Computed values

r2SCAN+rVV10 run on α-cristobalite SiO2(101) with 4.9 single silanols per nm², band of the O-H stretch of weakly hydrogen-bonded OH bonded to Si (2 modes per cell) at the reacting site before the step O-HfCl3* + H2O2 → O-HfCl2(OOH)* + HCl (earlier: HfCl4 binds at O-H and loses Cl as HCl), 1.6 nm² cell (remark: such values missed their lab check in r2SCAN+rVV10) finished: harmonic wavenumber (intensity-weighted mean) = 3780 cm-1, harmonic wavenumber with D in place of H = 2754 cm-1
GGA-PBEsol run on hydroxylated m-HfO2(001) with 7.6 bridging OH/nm², band of the antisymmetric Hf-O stretch of O bonded to three Hf (mixed with the bend of OH bonded to three Hf; antisymmetric Hf-O stretch of OH bonded to two Hf; the 2nd highest in wavenumber of 3 such; one mode per cell) at the reacting site after the step O-H* + HfCl4 → O-HfCl3* + HCl, in-plane cell area of 1.1 nm² (remark: such values missed their lab check in r2SCAN+rVV10; the product may have lower forms; less sure, as it couples to atoms that were held) finished: harmonic wavenumber = 575 cm-1
GGA-PBEsol run on bare molybdenum (110) substrate, band of the symmetric Mo-C stretch of CH bonded to two C and two Mo (mixed with the Mo-C stretch of CH bonded to two C and Mo; skeletal bend at CH bonded to two C and two Mo; one mode per cell) at the reacting site before the step C5H5* → C5H4* + H* (earlier: Cp is adsorbed alone), in-plane cell area of 1.1 nm² (remark: such values missed their lab check in r2SCAN+rVV10) finished: harmonic wavenumber = 371 cm-1
GGA-PBEsol run on bare amorphous InGaZnO4, band of the umbrella of CH3 bonded to Ga (one mode per cell) at the reacting site before the step AlMe2* → AlMe* + Me* (earlier: AlMe3 monomer dissociates at its bond to Me), 1.2 nm² cell (remark: such values missed their lab check in r2SCAN+rVV10; one small patch, and a learned potential made the glass) finished: harmonic wavenumber = 1171 cm-1